Computed values

crystal; space group; system; theory; remark; result
Y₂O₃(111) (bixbyite, hydroxylated, bridging OH: 3.1 nm⁻²); -; "O atom (in C5H7O2; bonded to C, and to Y of the surface; accepting an H bond from O) of reacted acetylacetone (enol) (split into C5H7O2 (on Y) and H (on O)), coverage 0.52 × 10¹⁴ cm⁻²"; PBEsol ΔSCF on r2SCAN+rVV10 geometries; "not checked against measurements; other products may be lower"; core-level shift (CLS) of O 1s with respect to O bound to C in the free acetylacetone molecule -1.53 eV
unstrained Si₀.₂₅Ge₀.₇₅(001) with an overlayer of SiO₂; -; "O atom (bonded to 2 Si at 1.62 to 1.67 Å with an angle of 119°; 3.1 Å from the defect's centre; 0.4 Å into the amorphous SiO2 from the interface) at a Ge dangling bond (backed by two Si and one Ge) (charge 0; spin moment 1 μB; 1.4 Å into the Si0.25Ge0.75 from the interface) in a stack"; r2SCAN ΔSCF on HSE06 geometries; "atoms' shifts narrowly missed their lab check; one small model of the interface; the alloy is an ordered stand-in; the mean of any spin-split line"; O 1s BE shift vs. the same atom without the defect -0.05 eV
bixbyite indium oxide; No. 206; magnesium-hafnium pair (MgIn–HfIn), charge 0, on the In site with 6 O at 2.13 to 2.23 Å and the In site with 6 O at 2.18 Å, atom: O with 1 Hf at 2.12 Å, 2 In at 2.13 to 2.21 Å and 1 Mg at 2.20 Å, 2.1 Å from the defect; HSE06 ΔSCF on r2SCAN geometries; such values missed their lab check; O 1s core-level shift (CLS) referenced to the ideal bulk crystal -0.07 eV
amorphous In-Ga-O with In:Ga = 1:1; -; "O atom (of a hydroxyl; neighbours In at 2.17 Å (which has 6 O), In at 2.40 Å (5 O), In at 2.47 Å (6 O); H at 0.972 Å; 0.97 Å from the defect) at an O vacancy holding two H (charge +2; as one H on metal and a hydroxyl; the missing O was bonded to 2 In and 1 Ga; nearest metals Ga at 1.8 Å, In at 2.3 Å, In at 2.9 Å, In at 3.7 Å and Ga at 3.7 Å)"; LAK ΔSCF on r2SCAN geometries; "a learned potential made the glass; without the cell's charged background, about 0.2 eV higher per unit of positive charge"; XPS chemical shift ΔE_b of the O 1s level relative to its mean in the defect-free film 1.34 eV
a-HfO₂ on a-SiO₂; -; "O atom (bonded to 1 Si at 1.62 Å and 1 Hf at 1.96 Å with an angle of 141°; 3.8 Å from the defect's centre; 0.7 Å into the amorphous SiO2 from the interface) at interstitial O (charge -2; 1.1 Å into the amorphous HfO2 from the interface) in a stack"; HSE06 ΔSCF; "atoms' shifts narrowly missed their lab check; one small model of the interface"; O 1s BE shift vs. the same atom without the defect -0.61 eV
amorphous In-Zn oxide (In:Zn = 1:2); -; "O atom (neighbours Zn at 1.96 Å (which has 4 O), Zn at 2.09 Å (4 O), Zn at 2.10 Å (4 O), In at 2.21 Å (5 O); 3.03 Å from the defect) at an O vacancy (charge +2; the missing O was bonded to 4 Zn; nearest metals Zn at 2.0 Å, Zn at 2.4 Å, Zn at 2.8 Å, Zn at 2.8 Å and Zn at 3.1 Å)"; r2SCAN ΔSCF; "not checked against measurements; a learned potential made the glass; includes a lasting rearrangement of the glass; without the cell's charged background, about 0.2 eV higher per unit of positive charge"; XPS chemical shift ΔE_b of the O 1s level relative to its mean in the defect-free film 0.32 eV
baddeleyite (zirconia); -; rhenium-for-zirconium substitution (ReZr), charge +3, atom: O with 1 Re at 1.83 Å and 2 Zr at 2.29 to 2.34 Å, 1.8 Å from the defect; PBEsol ΔSCF on r2SCAN geometries; such values missed their lab check; "O 1s BE shift referenced to the same crystallographic site in the pristine host 1.77 eV; O 1s XPS chemical shift vs. the mean of all oxygen sites in the defect-free crystal 1.55 eV"
Si₂N₂O/Si(001) stack; -; "O atom (bonded to 2 Si at 1.59 to 1.66 Å with an angle of 167°; 2.6 Å from the defect's centre; 0.3 Å into the amorphous Si2N2O from the interface) at an O vacancy (charge 0; 0.1 Å into the Si from the interface) in a stack"; r2SCAN ΔSCF on HSE06 geometries; "atoms' shifts narrowly missed their lab check; one small model of the interface"; O 1s BE shift vs. the same atom without the defect -0.23 eV